Calculated properties

| crystal | space group | functional | result |
|---|---|---|---|
| tetragonal As$_2$ClLuO$_4$ | P4/mmm | HSE06 | crystallographic density D$_x$ 6.467 g/cc; average nearest-neighbor distance 2.194 Å; cell length a 3.593 Å; c-axis lattice parameter 8.438 Å; average As-site bond length (4 nearest neighbors) 2.017 Å |
| orthorhombic ordered GeSe$_{0.8}$Te$_{0.2}$ | Immm | PBEsol | crystallographic density D$_x$ 5.992 g/cc; average nearest-neighbor distance 2.787 Å; cell length a 3.982 Å; lattice parameter b 5.646 Å; c-axis lattice parameter 19.89 Å; average Ge-site bond length (6 nearest neighbors) 2.818 Å |